Simulation summary

We ran r2SCANh on Bi17Sc6InO36 (space group P1) and found that its ΔEf is -1.86 eV/atom.